Within r2SCAN+rVV10 on rev-vdW-DF2 geometries, an ordered monolayer of the phosphonic acid C10H6F17O3P (R-PO(OH)2 → RPO3* + H2, R = 1H,1H,2H,2H-perfluorodecyl) on bare Au(111) (remark: this kind of calculation missed its lab check; without the herringbone reconstruction) is found to have a most favourable monolayer density in terms of energy per molecule (of 2.29, 2.75 and 3.43) of 2.75 molecules/nm². Within optB88-vdW on rev-vdW-DF2 geometries, an ordered monolayer of the thiol C6H6S (R-SH → RS* + H*, R = phenyl, H* on a surface anion) on adsorbate-free GaN(10-10) (remark: this kind of calculation missed its lab check) is found to have a most favourable monolayer density in terms of energy per molecule (of 2.43, 3.04 and 4.06) of 2.43 molecules/nm². An ordered monolayer of the silanetriol C6H7F9O3Si (O-H* + R-Si(OH)3 → O-Si(OH)2R* + H2O, R = 1H,1H,2H,2H-perfluorohexyl) on (0001) face of 4H-SiC fully covered with OH, one on each surface Si atom was studied in rev-vdW-DF2 (remark: this kind of calculation missed its lab check; on the hexagonally stacked one of this polytype's two terraces; the silanes aren't cross-linked), where its most favourable monolayer density in terms of energy per molecule (of 2.44, 3.05 and 3.49) equals 3.05 molecules/nm². Within rev-vdW-DF2, an ordered monolayer of the carboxylic acid C5H10O2 (R-COOH → RCOO* + ½ H2, R = butyl) on bare Pt(111) surface (remark: this kind of calculation missed its lab check) is found to have a most favourable monolayer density in terms of energy per molecule (of 3.75, 4.28 and 5) of 4.28 molecules/nm². An ordered monolayer of the carboxylic acid C12H24O2 (R-COOH → RCOO* + ½ H2, R = undecyl) on bare Ta(110) surface was studied in optB88-vdW on rev-vdW-DF2 geometries (remark: this kind of calculation missed its lab check; at one density or more, a carboxylate has bent over, and binds through its carbon too), where its most favourable monolayer density in terms of energy per molecule (of 3.72, 4.35 and 5.21) equals 3.72 molecules/nm². Within rev-vdW-DF2, an ordered monolayer of the carboxylic acid C13H23F3O2 (R-COOH → RCOO* + ½ H2, R = 12,12,12-trifluorododecyl) on adsorbate-free NiAl(110) (remark: this kind of calculation missed its lab check) is found to have a most favourable monolayer density in terms of energy per molecule (of 2.89, 3.46 and 4.33) of 4.33 molecules/nm². An ordered monolayer of the carboxylic acid C13H26O2 (R-COOH → RCOO* + H*, R = dodecyl, H* on a surface anion) on adsorbate-free rutile-type SnO$_2$(110) was studied in BEEF-vdW on rev-vdW-DF2 geometries (remark: this kind of calculation missed its lab check; sensitive to the slab's thickness; at one density or more, not every molecule is bonded to the surface; at one density or more, protons moved, so the layer isn't quite the equation's product), where its most favourable monolayer density in terms of energy per molecule (of 2.33, 3.11 and 4.66) equals 2.33 molecules/nm². Within r2SCAN+rVV10 on rev-vdW-DF2 geometries, an ordered monolayer of the thiol C11H25NS (R-SH → RS* + ½ H2, R = 11-aminoundecyl) on adsorbate-free RuAl(110) (remark: this kind of calculation missed its lab check; r2SCAN+rVV10's magnetism here may be an artefact) is found to have a most favourable monolayer density in terms of energy per molecule (of 3.19, 3.99 and 5.32) of 3.99 molecules/nm². Within rev-vdW-DF2, an ordered monolayer of the amine C6H7N (R-NH2 → RNH2*, R = phenyl) on bare Cu(100) surface (remark: this kind of calculation missed its lab check; at one density or more, not every molecule is bonded to the surface) is found to have a most favourable monolayer density in terms of energy per molecule (of 3.94, 4.51 and 5.26) of 3.94 molecules/nm². Within r2SCAN+rVV10 on rev-vdW-DF2 geometries, an ordered monolayer of the amine C18H39N (R-NH2 → RNH2*, R = octadecyl) on bare Ti(0001) (remark: this kind of calculation missed its lab check; r2SCAN+rVV10's magnetism here may be an artefact; at one density or more, without spin, though the layer may be magnetic) is found to have a most favourable monolayer density in terms of energy per molecule (of 3.85, 4.49 and 5.39) of 3.85 molecules/nm². Within optB88-vdW on rev-vdW-DF2 geometries, an ordered monolayer of the sulfonic acid C10H5F17O3S (R-SO3H → RSO3* + H*, R = 1H,1H,2H,2H-perfluorodecyl, H* on a surface anion) on bare monoclinic ZrO2(001) (remark: this kind of calculation missed its lab check; at one density or more, includes a rearrangement of the surface) is found to have a most favourable monolayer density in terms of energy per molecule (of 1.86, 2.48 and 3.73) of 3.73 molecules/nm². Within optB88-vdW on rev-vdW-DF2 geometries, an ordered monolayer of the alcohol C12H26O (R-OH → RO* + ½ H2, R = dodecyl) on bare Co(0001) (remark: this kind of calculation missed its lab check) is found to have a most favourable monolayer density in terms of energy per molecule (of 3.81, 4.76 and 5.44) of 4.76 molecules/nm². Within BEEF-vdW on rev-vdW-DF2 geometries, an ordered monolayer of the thiol C12H26S (R-SH → RS* + H*, R = dodecyl, H* on a surface anion) on adsorbate-free MgO(100) (remark: this kind of calculation missed its lab check; at one density or more, protons moved, so the layer isn't quite the equation's product) is found to have a most favourable monolayer density in terms of energy per molecule (of 3.25, 3.79 and 4.55) of 3.79 molecules/nm². An ordered monolayer of the thiol C11H24S (R-SH → RS* + ½ H2, R = undecyl) on bare Ir(111) was studied in r2SCAN+rVV10 on rev-vdW-DF2 geometries (remark: this kind of calculation missed its lab check), where its most favourable monolayer density in terms of energy per molecule (of 3.93, 4.49 and 5.24) equals 3.93 molecules/nm². An ordered monolayer of the amine C18H39N (R-NH2 → RNH2*, R = octadecyl) on bare WC(0001), ending in W was studied in r2SCAN+rVV10 on rev-vdW-DF2 geometries (remark: this kind of calculation missed its lab check), where its most favourable monolayer density in terms of energy per molecule (of 3.9, 4.55 and 5.47) equals 3.90 molecules/nm². An ordered monolayer of the alcohol C18H38O (R-OH → RO* + H*, R = octadecyl, H* on a surface anion) on bare rutile TiO2(110) was studied in rev-vdW-DF2 (remark: this kind of calculation missed its lab check; sensitive to the slab's thickness; at one density or more, not every molecule is bonded to the surface; at one density or more, protons moved, so the layer isn't quite the equation's product), where its most favourable monolayer density in terms of energy per molecule (of 2.61, 3.49 and 5.23) equals 3.49 molecules/nm².